rVV10 predicts that C₄H₆N₆Se₃ (space group #15) has a formation energy per atom of 0.05 eV/atom.

PET-OMat-S (machine-learned potential) predicts that TaNbMn2Cr2 (space group Imm2) has a formation energy per atom of -0.15 eV/atom.

r²SCAN gives Ag₂ZnSiS₂Te₂ (space group #5) a formation energy per atom of -0.38 eV/atom.

HSE06 gives niobium palladium oxide (Nb₃PdO₈) (space group #8) (remark: doubtful: it includes the strain energy of another functional's geometry) a formation energy per atom of -2.25 eV/atom.

HSE06 gives gold germanide (Au₂Ge₃) (space group #194) a formation energy per atom of 0.16 eV/atom.

r²SCAN predicts that intermetallic Ti₂VSn (space group #63) has a formation energy per atom of -0.27 eV/atom.

PBEsol predicts that In₂Al₃As₄Sb (space group #119) has a formation energy per atom of -0.26 eV/atom.

SevenNet-0 (machine-learned potential) gives CaLa2Se3 (space group P-3m1) a formation energy per atom of -1.98 eV/atom.

HSE06 gives In₂SnGeSe₄ (space group #10) (remark: doubtful: it includes the strain energy of another functional's geometry) a formation energy per atom of -0.34 eV/atom.

HSE06 gives rubidium calcium rhodium fluoride (RbCaRhF₆) (space group #216) a formation energy per atom of -2.67 eV/atom.

PET-OMat-S (machine-learned potential) gives intermetallic Ag₈Al₃Ga₃ (space group #6) (Pm order with 58% unlike pairs) a formation energy per atom of -0.03 eV/atom.

HSE06 predicts that intermetallic Zr₄Co₅Ag₃Sn₄ (space group #215) (remark: doubtful: it includes the strain energy of another functional's geometry) has a formation energy per atom of -0.28 eV/atom.

PBEsol gives In₆GaAs₂Sb₅ (space group #160) a formation energy per atom of -0.08 eV/atom.

MACE-MPA-0 (machine-learned potential) gives intermetallic Ru₂In₃Pb (space group #51) a formation energy per atom of 0.05 eV/atom.

HSE06 predicts that PbHg₂STe₂ (space group #156) (remark: doubtful: it includes the strain energy of another functional's geometry) has a formation energy per atom of -0.27 eV/atom.

r²SCAN+rVV10 predicts that RuMo3 (space group P21/m) (remark: doubtful: it includes the strain energy of another functional's geometry) has a formation energy per atom of 0.25 eV/atom.

r²SCAN predicts that intermetallic Rh₃Pt (space group #139) (remark: doubtful: it includes the strain energy of another functional's geometry) has a formation energy per atom of -0.01 eV/atom.

RPA@r²SCAN predicts that MgCN₂ (magnesium carbodiimide) (space group #194) has a formation energy per atom of -0.68 eV/atom. When MgCN2 (R-3m) is measured, the formation enthalpy is -61 kcal/mol (298 K).

vdW-DF-cx predicts that Mg2BiSbN4 (space group Pmn21) (remark: doubtful: it includes the strain energy of another functional's geometry) has a formation energy per atom of -0.24 eV/atom.

mBEEF gives SiSeS (space group #127) a formation energy per atom of 0.50 eV/atom.

r²SCAN predicts that CO2 (space group Fm-3m) (remark: doubtful: it includes the strain energy of another functional's geometry) has a formation energy per atom of 2.49 eV/atom.

mBEEF predicts that strontium zinc hydride (Sr₂ZnH₆) (space group #164) has a formation energy per atom of -0.37 eV/atom.

r²SCAN predicts that Fr₄Mg₂Se₃O (space group #8) has a formation energy per atom of -1.51 eV/atom.

PBEsol predicts that Ta2FeIr2NiZn2 (space group P-4m2) has a formation energy per atom of -0.38 eV/atom.

LAK gives intermetallic V₂Mn₃Al (space group #123) (remark: doubtful: it includes the strain energy of another functional's geometry) a formation energy per atom of -0.29 eV/atom.

BEEF-vdW gives intermetallic Mo₂Ag₂NiAl₃ (space group #99) a formation energy per atom of 0.09 eV/atom.

MACE-MPA-0 (machine-learned potential) predicts that Ta4Fe2NiPtSn4 (space group I-4) has a formation energy per atom of -0.17 eV/atom.

MS-B86bl predicts that Ba2Au4GaGe3 (space group P-4m2) (remark: doubtful: it includes the strain energy of another functional's geometry) has a formation energy per atom of -0.60 eV/atom.

r²SCAN predicts that LaCdPSe (space group #166) has a formation energy per atom of -1.27 eV/atom.

rev-vdW-DF2 gives SnWSe4 (space group P2/m) a formation energy per atom of -0.28 eV/atom.

rev-vdW-DF2 predicts that 1T-platinum(IV) sulfide has a formation energy per atom of -0.48 eV/atom. When it is measured, the formation enthalpy is -108.8 kJ/mol, or -0.3759 eV/atom.

PET-OMat-S (machine-learned potential) gives Ga₂Al₄As₃Bi₃ (space group #156) a formation energy per atom of -0.08 eV/atom.